| Formula | System | Functional | Remark | Reaction energy of the ligand's uptake [eV] |
|---|---|---|---|---|
| fluorinated (-111) surface of monoclinic HfO2 with 18.3 F atoms per nm² | reaction Hf* + F* + Htfac(g) → Hf(tfac)* + HF(g) (tfac = trifluoroacetylacetonate) at a top Hf atom (originally bonded to 6 F; already out on the surface, 6.3 Å from its lattice site), in a rebuilt form of the surface, 1.31 nm² cell | r2SCAN+rVV10 | not checked against measurements; the surface has many rebuilt forms, and lower ones may exist; the surface is metastable, as it has a lower form | -1.13 |